Task: estimate the r2SCAN+rVV10 result for V₂W₂S₅Te₃ (space group Cm, No. 8).
Answer: formation energy -0.7 eV/atom

Q: What does PBE give for Cu2AuCl3 (space group P-3m1) (remark: doubtful: it includes the strain energy of another functional's geometry)?
A: The formation energy is -0.1 eV/atom.

Q: What does LDA give for PbSiC₂ (space group P3m1, No. 156)?
A: The formation energy is 0.8 eV/atom.

Task: estimate the PBE result for Zn₅Hg₆Ni₂ (space group I4̄3m, No. 217).
Answer: largest spin moment on one atom 0.000 μB

Task: estimate the PET-OMat-S (machine-learned potential) result for AlPd₃ (space group Pm3̄m, No. 221).
Answer: lowest optical phonon at the zone centre (negative if imaginary) 113.2 cm⁻¹

Task: estimate the PBE result for ordered Mg₀.₂₅Zn₀.₇₅O (space group R3m, No. 160) (ε_biax = -1% in the (101̄0) plane).
Answer: hole mass (harmonic mean over directions) 0.583 m_e, energy relative to the unstrained cell 1.553 meV/atom and mean in-plane stress, positive in tension -1.861 GPa

Task: estimate the PBEsol result for MnMg₄O₅ (space group I4/mmm, No. 139) (ε_biax = +1% in the (001) plane).
Answer: volume 10 Å³/atom

Task: estimate the PBE result for Hf₂As₂S (space group P3̄m1, No. 164).
Answer: theoretical band gap 0.3 eV